Calculated properties

Q: What does LC-ωPBE-D3(BJ)/SMD//B3LYP-D4 with no outer waters give for the aqueous half-reaction [WOF3(H2O)2] + H⁺ + e⁻ ⇌ [WF3(OH)(H2O)2] (remark: the same calculation in ωB97M-V/SMD missed its lab check; the method's mean absolute error on like measurements is 0.44 V)?
A: The standard electrode potential vs SHE is -0.69 V.

Task: estimate the r²SCAN-D4/SMD//B3LYP-D4 with no outer waters and a literature proton hydration energy result for the one-electron reduction of aqueous [Cu(C₂H₃O₃)(H₂O)₄]⁺ to neutral [Cu(C₂H₃O₃)(H₂O)] with release of 3 H₂O (ligand, in any protonation state: glycolate) (remark: the same calculation in ωB97M-V/SMD missed its lab check; the method's mean absolute error on like measurements is 0.26 V).
Answer: standard electrode potential vs SHE 0.14 V

Task: estimate the PBE0-D3(BJ)/SMD//B3LYP-D4 with 12 explicit outer waters result for the aqueous half-reaction [Ru(NH3)6(H2O)]⁴⁺ + e⁻ ⇌ [Ru(NH3)6]³⁺ + H2O (remark: the method's mean absolute error on like measurements is 0.19 V).
Answer: standard electrode potential vs SHE 1.95 V

Task: estimate the DLPNO-CCSD(T)/CBS//B3LYP-D4 plus ωB97M-V/SMD solvation with no outer waters result for the half-reaction [GeCl₃(OH)₂]⁻(aq) + 2 H⁺(aq) + 2 e⁻ → [GeCl₃]⁻(aq) + 2 H₂O (remark: the same calculation in ωB97M-V/SMD missed its lab check; the method's mean absolute error on like measurements is 0.29 V).
Answer: standard electrode potential vs SHE 0.23 V

Task: estimate the ωB97M-V/SMD//B3LYP-D4 with no outer waters result for the aqueous half-reaction [VOF(OH)(H₂O)₃] + H⁺ + e⁻ ⇌ [VF(OH)₂(H₂O)₃] (remark: this method missed its lab check; the method's mean absolute error on like measurements is 0.49 V).
Answer: standard electrode potential vs SHE 0.55 V